DFT results

Within r²SCAN+U, NiGdKO$_{3}$ (Cmcm, no. 63) is found to have an average volume per atom of 16.6 Å³/atom.
Sc6MgIr5 (Immm) was studied in r²SCAN, where its DOS at E$_{F}$ with SOC equals 0.31 per eV per atom and its cohesive energy per atom with spin-orbit coupling (SOC) equals 5.76 eV per atom.
CrZnAc$_{2}$O$_{6}$ (P4/mmm, no. 123) was studied in r²SCAN+U, where its average volume per atom equals 12.4 Å³/atom.
Within r²SCAN, Ba2YTaO6 (Fm-3m) is found to have an energy above the hull (EAH) of 0.0 meV atom⁻¹, an E$_{coh}$ per atom of 6.80 eV per atom, a mass density of 7.03 g/cm3 and a formation enthalpy with spin-orbit coupling of -3.475 eV per atom.
TiHfAs (P4/nmm, no. 129) was studied in r²SCAN, where its absorptive part of the interband relative permittivity at 0.5 eV equals 47, its absorptive part of the interband relative permittivity at 0.75 eV equals 33, its absorptive part of the interband relative permittivity at 1 eV equals 25, its absorptive part of the interband relative permittivity at 1.25 eV equals 26, its absorptive part of the interband relative permittivity at 1.5 eV equals 23 and its absorptive part of the interband relative permittivity at 2 eV equals 19.
La4IrTe3 (P2/c) was studied in r²SCAN+rVV10, where its avg. Bader vol. (La) equals 24.0 Å³, its avg. Bader vol. (Ir) equals 36.7 Å³ and its avg. Bader vol. (Te) equals 43.4 Å³.
SnPtMnO$_{6}$ (P4$_{2}$nm, no. 102) was studied in r²SCAN+U, where its average volume per atom equals 10.8 Å³/atom.
Within r²SCAN, GaVFe$_{2}$ (P4/mmm, no. 123) is found to have a real part of the relative permittivity at 633 nm of 6.1 and an imaginary permittivity ε″ at 633 nm of 34.